First-principles data

| formula | symmetry | system | method | remark | result |
|---|---|---|---|---|---|
| GeSi2N4 | Pm | +3.38% shear strain between [001] and [010] | PBEsol | - | average nearest-neighbour interatomic distance 1.749 Å; minimum distance from Si to its nearest neighbors 1.724 Å; maximum first-shell Si–neighbour separation r_max 1.767 Å |
| HfS2 | I41/amd | - | SevenNet-l3i5 (machine-learned potential) | - | V/N 24.0 Å3/atom |
| AlGa2InSb4 | Cm | - | SevenNet-0 (machine-learned potential) | - | Hill shear modulus 14.36 GPa; E_VRH 38.52 GPa |
| thortveitite-type Mg2As2O7 | C2/m | - | LDA | doubtful: it includes the strain energy of another functional's geometry | formation energy from the elements -1.95 eV atom⁻¹ |
| iron(III) bromide | R-3 | (0001) in-plane biaxial strain of +2.4% | rVV10 | - | lowest zone-center optical phonon frequency (negative if imaginary) 57.55 cm^-1 |
| PdPtSe2 | P-3m1 | - | MACE-MPA-0 (machine-learned potential) | - | formation energy from the elements -0.18 eV atom⁻¹ |
| WSiC2 | P3m1 | -3% biaxial strain in the (0001) plane, other dimensions held | PBE | - | average nearest-neighbour interatomic distance 1.900 Å; minimum distance from Si to its nearest neighbors 1.842 Å; maximum first-shell Si–neighbour separation r_max 1.901 Å |
| Ni5PtCoMn | Pmmm | - | PBE | - | maximum first-shell Ni–neighbour separation r_max 2.590 Å |
| Bi4Mn2AlCa | Pmm2 | - | r2SCAN | - | V/N 27.3 Å3/atom |
| cubic perovskite potassium manganese fluoride | Pm-3m | spin-unpolarized | rev-vdW-DF2+U | doubtful: it includes the strain energy of another functional's geometry | E − EFM (FM-initialized reference) 4616 meV per Mn atom |
| RbCaInP2 | P-4m2 | +2.4% biaxial strain in the (001) plane, other dimensions held | MACE-MPA-0 (machine-learned potential) | without LO-TO splitting | highest-frequency Γ mode without LO–TO splitting 262 cm^-1 |
| GeTiO3 | - | 2D slab | HSE06 | - | calculated minimum direct band gap 3.191 eV |
| ReNbS4 | - | 2D slab | PBE | - | average in-plane Young's modulus Y2D 118.5 N/m |
| Hg5Se2Te3 | R3m | (001) in-plane biaxial strain of +2% | PBE | without LO-TO splitting | highest-frequency Γ mode without LO–TO splitting 147 cm^-1 |
| Ba2SbTaO6 | P4/mmm | - | MACE-MPA-0 (machine-learned potential) | - | Hill shear modulus 54.37 GPa; E_VRH 140.2 GPa; single-crystal elastic constant C11 220.2 GPa; single-crystal elastic constant C12 62.06 GPa; single-crystal elastic constant C13 67.95 GPa; single-crystal elastic constant C33 167.4 GPa |
| wurtzite gallium arsenide | P63mc | ε_biax = +3% in the (0001) plane, all other strains zero | PBE | - | lowest zone-center optical phonon frequency (negative if imaginary) 53.89 cm^-1 |